First-principles data

dysprosium aluminum germanide DyAl2Ge2 (P-3m1, No. 164) by r2SCAN meta-GGA => volume 20.6 Å³/atom
K2Zn(NH2)4 (P-1, No. 2) by r²SCAN+rVV10 => volume 10.8 Å³/atom
DyIr2Si2 (P4/nmm) by r2SCAN meta-GGA => spread of the superconducting gap over the Fermi surface in r2SCAN 41 %, coherence length without defects in r2SCAN 202 nm, London penetration depth without defects in r2SCAN 60 nm, product of λ and the phonons' mean square energy in r2SCAN 245 meV², logarithmic mean energy of the phonons that couple in r2SCAN 12.4 meV
manganese indium fluoride MnIn2F6 (Imma, No. 74) by r²SCAN+rVV10 => formation energy -2.59 eV/atom
sodium tungsten nitride Na6WN4 (P42/nmc, No. 137) by HSE06+D3 => formation energy -0.39 eV/atom
TiTaMo intermetallic (C2/m, No. 12) by the Boltzmann equation for a metal (on r²SCAN's electron-phonon coupling, with PBEsol's spin-orbit correction) => mean free path of electrons at 300 K in r2SCAN, with any correction for spin-orbit coupling 4.0 nm, phonon-limited resistivity at 300 K 34.76 μΩ cm, resistivity at 300 K of a square wire 8 nm wide in r2SCAN, with any correction for spin-orbit coupling 50.4 μΩ cm, Drude lifetime of the electrons at 300 K in r2SCAN, with any correction for spin-orbit coupling 9.3 fs, ratio of the highest to the lowest resistivity by direction in r2SCAN, with any correction for spin-orbit coupling 1.61, phonon-limited resistivity at 300 K along the best direction in r2SCAN, with any correction for spin-orbit coupling 26.63 μΩ cm
Cu2Ga2Te3Se (C2, No. 5) by r²SCAN+rVV10 => density 5.92 g/cm³, energy above competing phases 12 meV/atom, cohesive energy 3.42 eV/atom
K2Sb4S7 (C2/c, No. 15) by phonons at Γ and the response to a field (r²SCAN+rVV10) => static permittivity, as AMSET was given it 16.6, polar phonon's effective energy 25 meV
magnesium cadmium selenide Mg2Cd3Se5 (Cmc21, No. 36) by the Wannier-Mott model (on r²SCAN's masses and permittivity) (remark: by the Wannier-Mott model) => calculated binding energy of the exciton that the optical gap counts 0.06 eV
YSn2 intermetallic (Cmmm, No. 65) by r2SCAN meta-GGA => ratio of the second-greatest to the greatest of the three principal plasma energies 1, share of sunlight that a flat surface absorbs 39 %, transmittance of daylight through a film 10 nm thick 22 %, plasmonic quality −ε1/ε2 at 633 nm 0.09, reflectance at 633 nm 56 %, contrast of the reflectance between polarisations at 633 nm 8 points
Ce6VO12 (R-3) by HSE06 hybrid DFT => calculated band gap 0.17 eV
copper indium selenide CuIn3Se5 (P1, No. 1) by r²SCAN+rVV10 => volume 26.7 Å³/atom
double perovskite Sr2ScSbO6 (P21/c, No. 14) by r2SCAN meta-GGA => lattice thermal conductivity along a at 300 K by the Boltzmann equation in r2SCAN 3.26 W/(m K), lattice thermal conductivity along b at 300 K by the Boltzmann equation in r2SCAN 3.79 W/(m K), lattice thermal conductivity along c at 300 K by the Boltzmann equation in r2SCAN 3.24 W/(m K), free path beyond which half of the heat is carried at 300 K by the Boltzmann equation in r2SCAN 16.8 nm, mean lattice thermal conductivity with one isotope of each element at 300 K by the Boltzmann equation in r2SCAN 3.41 W/(m K), share of the heat-carrying phonons' scattering that is by four-phonon collisions at 300 K by the Boltzmann equation in r2SCAN 13.1 %
magnesium cadmium oxide MgCdO2 (R-3m, No. 166) by HSE06 with spin-orbit coupling where it matters, at 300 K => density-of-states mass of the holes in HSE06 9.59 mₑ
SrGe6N8 (Imm2, No. 44) by DD-r²SCANH with spin-orbit coupling => calculated band gap 4.81 eV
Tb2Ni3B6 (Cmmm) by r2SCAN meta-GGA => density 8.01 g/cm³, energy above competing phases 14 meV/atom, states at Fermi level 0.31 per eV per atom
Na3MoO3F3 (R3, No. 146) by r2SCAN meta-GGA => shear modulus 26 GPa, Young's modulus 68 GPa
mitrofanovite Pt3Te4 by r²SCAN+D4 => density 10.92 g/cm³, energy above competing phases -6 meV/atom, states at Fermi level 0.29 per eV per atom
Cu2CdSnTe2Se2 (C2, No. 5), temperature: 300 by r²SCAN+rVV10 => lattice thermal conductivity in its best direction at 300 K by the Boltzmann equation in r2SCAN 4.16 W/(m K), mean lattice thermal conductivity with one isotope of each element at 300 K by the Boltzmann equation in r2SCAN 3.91 W/(m K), share of the heat-carrying phonons' scattering that is by four-phonon collisions at 300 K by the Boltzmann equation in r2SCAN 18.4 %, free path beyond which half of the heat is carried at 300 K by the Boltzmann equation in r2SCAN 105.3 nm, lattice thermal conductivity along a at 300 K by the Boltzmann equation in r2SCAN 3.68 W/(m K), lattice thermal conductivity along b at 300 K by the Boltzmann equation in r2SCAN 4.03 W/(m K)
cobalt zinc nitride Co7ZnN2 (Fm-3m, No. 225) by r2SCAN meta-GGA => volume 10.2 Å³/atom
magnesium mercury selenide Mg2HgSe3 (Cc, No. 9) by r²SCANh => static dielectric constant 9.8
scandium vanadium oxide Sc2V3O8 (C2, No. 5) by r2SCAN meta-GGA => magnetic moment 0.00 μB/atom
strontium cadmium gallium oxide SrCdGa4O8 (Imm2, No. 44) by HSE06 hybrid DFT => calculated band gap 3.95 eV
BaHf(PO4)2 (C2/m) by HSE06 hybrid DFT => calculated least direct gap 6.84 eV, density 4.64 g/cm³, energy above competing phases -16 meV/atom